DFT results

compound  space group  functional  result
SrZn3Ti4O12  Im-3  G0W0 from r²SCAN (with r²SCAN's spin-orbit coupling added)  computed min. direct gap (G0W0, incl. SOC) 3.78 eV; computed difference between the direct and fundamental band gaps (G0W0+SOC) 0.00 eV
YAgTe2  P-42_1m  G0W0 from r²SCAN (with r²SCAN's spin-orbit coupling added)  computed min. direct gap (G0W0, incl. SOC) 1.70 eV; computed difference between the direct and fundamental band gaps (G0W0+SOC) 0.03 eV
ScInSe2  R-3m  G0W0 from r²SCAN (with r²SCAN's spin-orbit coupling added)  computed min. direct gap (G0W0, incl. SOC) 1.78 eV; computed difference between the direct and fundamental band gaps (G0W0+SOC) 0.88 eV
AlAsO4  P2/c  G0W0 from r²SCAN (with r²SCAN's spin-orbit coupling added)  computed min. direct gap (G0W0, incl. SOC) 5.78 eV; computed difference between the direct and fundamental band gaps (G0W0+SOC) 0.00 eV
tetragonal YOF  P4/nmm  G0W0 from r²SCAN (with r²SCAN's spin-orbit coupling added)  computed min. direct gap (G0W0, incl. SOC) 7.60 eV; computed difference between the direct and fundamental band gaps (G0W0+SOC) 0.24 eV
Ge2O3(TeO3)  P31m  G0W0 from r²SCAN (with r²SCAN's spin-orbit coupling added)  computed min. direct gap (G0W0, incl. SOC) 3.41 eV; computed difference between the direct and fundamental band gaps (G0W0+SOC) 0.03 eV
Sn(SO4)F2  P2_1/c  G0W0 from r²SCAN (with r²SCAN's spin-orbit coupling added)  computed min. direct gap (G0W0, incl. SOC) 6.16 eV; computed difference between the direct and fundamental band gaps (G0W0+SOC) 0.08 eV
Ta3Sb5O16  P1  G0W0 from r²SCAN (with r²SCAN's spin-orbit coupling added)  computed min. direct gap (G0W0, incl. SOC) 4.56 eV; computed difference between the direct and fundamental band gaps (G0W0+SOC) 0.03 eV
Mg2GeSiN4  Pc  G0W0 from r²SCAN (with r²SCAN's spin-orbit coupling added)  computed min. direct gap (G0W0, incl. SOC) 5.70 eV; computed difference between the direct and fundamental band gaps (G0W0+SOC) 0.21 eV
Th3SbN3  C2/m  G0W0 from r²SCAN (with r²SCAN's spin-orbit coupling added)  computed min. direct gap (G0W0, incl. SOC) 1.66 eV; computed difference between the direct and fundamental band gaps (G0W0+SOC) 0.34 eV
CdBeS2  Pna21  G0W0 from r²SCAN (with r²SCAN's spin-orbit coupling added)  computed min. direct gap (G0W0, incl. SOC) 4.06 eV; computed difference between the direct and fundamental band gaps (G0W0+SOC) 0.00 eV
Rb4Hf2ZrSn2O12  P-3m1  G0W0 from r²SCAN (with r²SCAN's spin-orbit coupling added)  computed min. direct gap (G0W0, incl. SOC) 4.65 eV; computed difference between the direct and fundamental band gaps (G0W0+SOC) 0.00 eV
MgZn2In4Al3SnSbN12  P1  G0W0 from r²SCAN (with r²SCAN's spin-orbit coupling added)  computed min. direct gap (G0W0, incl. SOC) 2.02 eV
Li3W2N5  Cmc2_1  G0W0 from r²SCAN (with r²SCAN's spin-orbit coupling added)  computed min. direct gap (G0W0, incl. SOC) 3.36 eV; computed difference between the direct and fundamental band gaps (G0W0+SOC) 0.27 eV
ZnAlSbTe  Pmn2_1  G0W0 from r²SCAN (with r²SCAN's spin-orbit coupling added)  computed min. direct gap (G0W0, incl. SOC) 2.15 eV; computed difference between the direct and fundamental band gaps (G0W0+SOC) 0.00 eV
NbO2  I4_1/a  G0W0 from r²SCAN (with r²SCAN's spin-orbit coupling added)  computed min. direct gap (G0W0, incl. SOC) 1.23 eV; computed difference between the direct and fundamental band gaps (G0W0+SOC) 0.24 eV
HfGeO4  I41/amd  G0W0 from r²SCAN (with r²SCAN's spin-orbit coupling added)  computed min. direct gap (G0W0, incl. SOC) 6.89 eV; computed difference between the direct and fundamental band gaps (G0W0+SOC) 0.00 eV
Be2CdGe5As2Te2  P-4m2  G0W0 from r²SCAN (with r²SCAN's spin-orbit coupling added)  computed min. direct gap (G0W0, incl. SOC) 0.90 eV; computed difference between the direct and fundamental band gaps (G0W0+SOC) 0.16 eV
YBiO4  P2/c  G0W0 from r²SCAN (with r²SCAN's spin-orbit coupling added)  computed min. direct gap (G0W0, incl. SOC) 2.34 eV; computed difference between the direct and fundamental band gaps (G0W0+SOC) 0.06 eV
Ca3GeSe2S2  Cmc2_1  G0W0 from r²SCAN (with r²SCAN's spin-orbit coupling added)  computed min. direct gap (G0W0, incl. SOC) 1.93 eV; computed difference between the direct and fundamental band gaps (G0W0+SOC) 0.00 eV
MgCdAs4  F222  G0W0 from r²SCAN (with r²SCAN's spin-orbit coupling added)  computed min. direct gap (G0W0, incl. SOC) 1.62 eV; computed difference between the direct and fundamental band gaps (G0W0+SOC) 0.00 eV
Lu2Sc2O4(OH)2Se  R-3m  G0W0 from r²SCAN (with r²SCAN's spin-orbit coupling added)  computed min. direct gap (G0W0, incl. SOC) 3.78 eV; computed difference between the direct and fundamental band gaps (G0W0+SOC) 0.00 eV
Ca3Be2As2S2  R-3m  G0W0 from r²SCAN (with r²SCAN's spin-orbit coupling added)  computed min. direct gap (G0W0, incl. SOC) 3.26 eV; computed difference between the direct and fundamental band gaps (G0W0+SOC) 1.23 eV
ordered AlSb0.5As0.5  P-4m2  G0W0 from r²SCAN (with r²SCAN's spin-orbit coupling added)  computed min. direct gap (G0W0, incl. SOC) 1.45 eV; computed difference between the direct and fundamental band gaps (G0W0+SOC) 0.00 eV
Na3Ga3As4O12  I-43d  G0W0 from r²SCAN (with r²SCAN's spin-orbit coupling added)  computed min. direct gap (G0W0, incl. SOC) 6.94 eV; computed difference between the direct and fundamental band gaps (G0W0+SOC) 0.00 eV
Al5O6(AsO4)  P-1  G0W0 from r²SCAN (with r²SCAN's spin-orbit coupling added)  computed min. direct gap (G0W0, incl. SOC) 6.91 eV; computed difference between the direct and fundamental band gaps (G0W0+SOC) 0.11 eV
ordered SnSe0.5S0.5  Pmc2_1  G0W0 from r²SCAN (with r²SCAN's spin-orbit coupling added)  computed min. direct gap (G0W0, incl. SOC) 1.54 eV; computed difference between the direct and fundamental band gaps (G0W0+SOC) 0.45 eV
AgAu2Sc2InO6  C2/m  G0W0 from r²SCAN (with r²SCAN's spin-orbit coupling added)  computed min. direct gap (G0W0, incl. SOC) 2.50 eV; computed difference between the direct and fundamental band gaps (G0W0+SOC) 0.15 eV
chalcopyrite BeSiN2  -  G0W0 from r²SCAN  computed min. direct gap (G0W0, incl. SOC) 5.72 eV; computed difference between the direct and fundamental band gaps (G0W0+SOC) 0.00 eV
AlVO4  Cmcm  G0W0 from r²SCAN  computed min. direct gap (G0W0, incl. SOC) 5.57 eV; computed difference between the direct and fundamental band gaps (G0W0+SOC) 0.00 eV
Be3B7N7Te3  P-1  G0W0 from r²SCAN (with r²SCAN's spin-orbit coupling added)  computed min. direct gap (G0W0, incl. SOC) 3.63 eV; computed difference between the direct and fundamental band gaps (G0W0+SOC) 0.70 eV
Sc2SnS4  Pnma  G0W0 from r²SCAN (with r²SCAN's spin-orbit coupling added)  computed min. direct gap (G0W0, incl. SOC) 2.27 eV; computed difference between the direct and fundamental band gaps (G0W0+SOC) 0.32 eV